First-principles data

Calculations on the CaRuZn(011) surface (No. 74) (terminated by a half layer of Zn over Ca) with r²SCAN yield a mean of the two principal surface stresses (tension positive) of 2.7 N/m.
Calculations on the Sr3Au2(10-10) surface (No. 148) (terminated by Sr2Au over Au) with r²SCAN yield a mean of the two principal surface stresses (tension positive) of 0.3 N/m.
Calculations on the BaLa2Ta2N6(103) surface (No. 139) (terminated by N over La and N) with r²SCAN yield a mean of the two principal surface stresses (tension positive) of 0.4 N/m.
Calculations on the AgMgNiF6(010) surface (No. 15) (terminated by Mg over 2 F and NiF2) with r²SCAN+U yield a mean of the two principal surface stresses (tension positive) of -0.2 N/m.
Calculations on the BaNiO3-type BaTiSe3(11-20) surface (terminated by a half layer of Se over BaTiSe) with r²SCAN+rVV10 yield a mean of the two principal surface stresses (tension positive) of 0.1 N/m.
Calculations on the (001) surface of In2GeTe4 (I-42m) (ending in half a plane of Ge over 2 Te) with r²SCAN+rVV10 yield a mean of the two principal surface stresses (tension positive) of 0.7 N/m.
Calculations on the Heusler Co2TiGa(111) surface (terminated by a half layer of Ti over Co) with r²SCAN yield a mean of the two principal surface stresses (tension positive) of 1.8 N/m.
Calculations on the (11-26) surface of Sc2S3 (R-3) (ending in 2 S over ScS) with r²SCAN yield a mean of the two principal surface stresses (tension positive) of 0.7 N/m.
Calculations on the monoclinic Na2CO3(001) surface (terminated by a half layer of Na over O) with r²SCAN yield a mean of the two principal surface stresses (tension positive) of 0.4 N/m.
Calculations on the C40 TiSi2(0001) surface (terminated by TiSi2 over TiSi2) with r²SCAN yield a mean of the two principal surface stresses (tension positive) of 3.3 N/m.
With r²SCAN, we obtain for the KBaPO4(001) surface (No. 62) (terminated by Ba over 2 O) a mean of the two principal surface stresses (tension positive) of 0.1 N/m.
With r²SCAN, we obtain for the Y3CuAl3(20-1) surface (No. 12) (terminated by Y over Y and Y) a mean of the two principal surface stresses (tension positive) of 0.7 N/m.
Calculations on the Ti2MnFe(110) surface (No. 225) (terminated by Ti2MnFe over Ti2MnFe) with r²SCAN yield a mean of the two principal surface stresses (tension positive) of 1.0 N/m.
Calculations on the (001) surface of InAs2Se6 (C2/c) (ending in AsSe over Se) with r²SCAN+rVV10 yield a mean of the two principal surface stresses (tension positive) of 0.1 N/m.
Calculations on the (100) surface of SrCaGa2N2 (P4mm) (ending in half a plane of SrGaN over CaGaN) with r²SCAN yield a mean of the two principal surface stresses (tension positive) of 0.2 N/m.
With r²SCAN+rVV10, we obtain for the (001) surface of BaAu2SiSe4 (I222) (ending in Au over 2 Se) a mean of the two principal surface stresses (tension positive) of 1.0 N/m.
Calculations on the CdIn2SiAs4(001) surface (No. 121) (terminated by a half layer of In over 2 As) with r²SCAN+rVV10 yield a mean of the two principal surface stresses (tension positive) of 0.5 N/m.
Calculations on the D019 Fe3Sn(10-11) surface (No. 194) (terminated by 2 Fe over Sn) with r²SCAN yield a mean of the two principal surface stresses (tension positive) of 0.2 N/m.
With r²SCAN, we obtain for the (001) surface of Ba2CaF6 (Immm) (ending in Ba over 2 F) a mean of the two principal surface stresses (tension positive) of 0.6 N/m.
With r²SCAN, we obtain for the Ti2B3(110) surface (No. 63) (terminated by Ti over Ti and B) a mean of the two principal surface stresses (tension positive) of 1.6 N/m.
With r²SCAN, we obtain for the Sm2SCl4(311) surface (No. 15) (terminated by a half layer of Cl over a half layer of Cl and SCl) (remark: 4f levels left out) a mean of the two principal surface stresses (tension positive) of 0.3 N/m.
Calculations on the Ba2Bi3(011) surface (No. 71) (terminated by a half layer of Bi over Ba) with r²SCAN+rVV10 yield a mean of the two principal surface stresses (tension positive) of 0.5 N/m.
With r²SCAN+rVV10, we obtain for the ordered Hg0.5Zn0.5Se(010) surface (No. 33) (terminated by Se over HgZn) a mean of the two principal surface stresses (tension positive) of 0.3 N/m.
With r²SCAN, we obtain for the YMoB4(100) surface (No. 55) (terminated by B (out of YMoB) over B, YMo (out of YMoB), B, B, B, B, YMoB, B, B, YMoB and B) a mean of the two principal surface stresses (tension positive) of 0.8 N/m.
Calculations on the (10-11) surface of BaMg2Bi2 (P-3m1) (ending in Mg over Bi) with r²SCAN+rVV10 yield a mean of the two principal surface stresses (tension positive) of 0.2 N/m.
With r²SCAN, we obtain for the (011) surface of Ho2AlSi2 (Immm) (ending in HoSi over Al) a mean of the two principal surface stresses (tension positive) of 2.5 N/m.
Calculations on the (010) surface of Mg2Pd4Ga3 (C2/m) (ending in Mg2Pd4Ga3 over Mg2Pd4Ga3) with r²SCAN yield a mean of the two principal surface stresses (tension positive) of 2.5 N/m.
With r²SCAN, we obtain for the CaBi2O6(001) surface (No. 136) (terminated by a half layer of CaO2 over Bi) a mean of the two principal surface stresses (tension positive) of -0.5 N/m.
Calculations on the MgZrPt2(100) surface (No. 225) (terminated by a half layer of Pt over MgZr) with r²SCAN yield a mean of the two principal surface stresses (tension positive) of 1.8 N/m.
With r²SCAN, we obtain for the (110) surface of YbAg2 (I4/mmm) (ending in YbAg2 over YbAg2) a mean of the two principal surface stresses (tension positive) of 0.7 N/m.
With r²SCAN, we obtain for the (011) surface of CsNa2BO3 (Pmmn) (ending in CsNa over O) a mean of the two principal surface stresses (tension positive) of 0.4 N/m.
With r²SCAN, we obtain for the alpha-Sn(100) surface (No. 227) (terminated by Sn over Sn) a mean of the two principal surface stresses (tension positive) of 0.4 N/m.